First-principles data

| compound | space group | case | theory | remark | electron effective mass [m_e] |
|---|---|---|---|---|---|
| Ga2TeSe | R3m | - | PBE+D3(BJ) | - | 0.10 |
| Zn3Cd2S4Se | R3m | - | WC | - | 0.14 |
| pyrochlore Ta2Cd2O7 | - | +3% biaxial strain in the (110) plane | GGA-PBEsol | - | 0.30 |
| FeCrSc2O6 | R3 | - | RPBE | doubtful | 3.73 |